First-principles data

SrIn2As2 [P2/m, monoclinic] by perturbation theory (r²SCAN) -> electronic permittivity, as AMSET was given it 11.5
Ba2ZnSb2 [Ibam] by perturbation theory (r²SCAN) -> electronic permittivity, as AMSET was given it 10.2
Ag2SnCl6 [Pnnm], temperature: 900, bands: hse06, carriers: holes, doping: 19 by perturbation theory (r²SCAN) -> electronic permittivity, as AMSET was given it 3.6
ordered CsTe0.5Se1.5 [P21/c, monoclinic] by perturbation theory (r²SCAN) -> electronic permittivity, as AMSET was given it 4.1
ordered InSb0.5P0.5 [I-42d, tetragonal] by perturbation theory (r²SCAN) -> electronic permittivity, as AMSET was given it 12.7
BaCuSiTe3 [Pc, monoclinic] by perturbation theory (r²SCAN) -> electronic permittivity, as AMSET was given it 8.0
Mg3WN4 [Pmn21, orthorhombic] by perturbation theory (r²SCAN) -> electronic permittivity, as AMSET was given it 4.6
K2SnSe3 [P-1, triclinic] by perturbation theory (r²SCAN) -> electronic permittivity, as AMSET was given it 4.3
trigonal Te [P3121, trigonal] by perturbation theory (r²SCAN) -> electronic permittivity, as AMSET was given it 32.8
Li2PbGeS4 [I-42m, tetragonal] by perturbation theory (r²SCAN) -> electronic permittivity, as AMSET was given it 6.8
MgBeTe2 [I-42d, tetragonal] by perturbation theory (r²SCAN) -> electronic permittivity, as AMSET was given it 6.0
chalcopyrite AgGaTe2, temperature: 300, bands: hse06, carriers: electrons, doping: 19 by perturbation theory (r²SCAN) -> electronic permittivity, as AMSET was given it 9.9
Cu2Al2TeS3 [C2, monoclinic] by perturbation theory (r²SCAN) -> electronic permittivity, as AMSET was given it 6.7
Cu2MgSnTe4 [I-42m], temperature: 900, bands: hse06, carriers: electrons, doping: 19 by perturbation theory (r²SCAN) -> electronic permittivity, as AMSET was given it 11.8
Mg3Te2Se [Cc] by perturbation theory (r²SCAN) -> electronic permittivity, as AMSET was given it 4.8
monoclinic Cu2GeS3 by perturbation theory (r²SCAN) -> electronic permittivity, as AMSET was given it 11.5